Crystal; Space group; System; Functional; Remark; Result
ZrHfBa2O6; No. 123; -; DFT (r2SCAN); -; calculated smallest direct gap 4.066 eV
ZrHfS4; -; nanosheet, biaxially strained in plane by +0.75%; DFT-PBE; -; "energy relative to the unstrained cell 1.315 meV/atom; mean in-plane stress, positive in tension 0.699 N/m"
SnGeSi2O8; No. 35; under biaxial strain of -0.8% in the (100) plane; DFT-PBEsol; -; "hole mass (harmonic mean over directions) 1.357 m_e; energy relative to the unstrained cell 2.645 meV/atom; mean in-plane stress, positive in tension -5.309 GPa"
AlBO3; No. 167; cell parameters taken from CrBO3; SCAN; -; calculated smallest direct gap 6.215 eV
In2Cu2S3Se; No. 5; -; DFT-PBEsol; -; formation energy -0.49 eV per atom
Ge9Si; No. 119; under biaxial strain of -1.2% in the (001) plane; hybrid DFT (HSE06); doubtful: the k-mesh, or the interpolation on it, may be too coarse; calculated smallest direct gap 1.126 eV
Hg6SeS2Te3; No. 157; -; PET-OMat-S (machine-learned potential); -; lowest optical phonon at the zone centre (negative if imaginary) 18.84 cm⁻¹
Al2B2N3As; No. 25; -; DFT-PBE; -; mean electron effective mass 0.33 electron masses
PdCo4Fe5; No. 123; under biaxial strain of +2% in the (001) plane, other dimensions fixed; DFT-PBE; -; calculated band gap 0.00 eV
Cd2SO; P4/mmm; +1% biaxial strain in the (110) plane; PET-OMat-S (machine-learned potential); -; "energy relative to the unstrained cell 1.445 meV/atom; mean in-plane stress, positive in tension 1.312 GPa"
WNbSe4; No. 164; under biaxial strain of -1.6% in the (0001) plane; rev-vdW-DF2; -; "density of states within about 0.4 eV of the Fermi level 0.429 states/eV per atom; energy relative to the unstrained cell 7.364 meV/atom; mean in-plane stress, positive in tension -3.431 GPa"
hcp Pt; -; -; DFT (r2SCAN); -; "density of states within about 0.2 eV of the Fermi level 1.727 states/eV per atom; mean Fermi velocity 4.053 10⁵ m/s"
InBSb2; R3m; -; PBE+D3; doubtful: it includes the strain energy of another functional's geometry; formation energy 0.41 eV per atom
Al2TeS; No. 69; P = 2 GPa; rev-vdW-DF2; -; density of states within about 0.2 eV of the Fermi level 0.112 states/eV per atom
Ni3PtGeSi3; No. 6; -; DFT-PBEsol; -; formation energy -0.56 eV per atom
Hf2AlKO6; No. 38; -; DFT (r2SCAN); doubtful; hole mass (harmonic mean over directions) 2.164 m_e
Ni2Cu3Al2; R3m; -; DFT-PBEsol; -; volume 11.9 Å³ per atom
PbGe2; No. 156; -; PBE+SOC; doubtful: it includes the strain energy of another functional's geometry; formation energy 0.23 eV per atom
La3Si2; P4/mbm; -2.4% biaxial strain in the (001) plane; SevenNet-l3i5 (machine-learned potential); -; "energy relative to the unstrained cell 9.585 meV/atom; mean in-plane stress, positive in tension -2.320 GPa"
ScYN2; No. 123; -; SCAN; -; formation energy -2.05 eV per atom
ZnCdS2; No. 160; under biaxial strain of -1.5% in the (10-10) plane; HSE06@PBE; -; calculated band gap 2.39 eV
PbTiCSn; P3m1; -; PET-OMat-S (machine-learned potential); -; volume 21.5 Å³ per atom
Ti5Hf3N8; No. 99; -; SevenNet-l3i5 (machine-learned potential); -; formation energy -1.76 eV per atom
orthorhombic SiS2; Ibam; -; DFT (LDA); -; calculated band gap 2.42 eV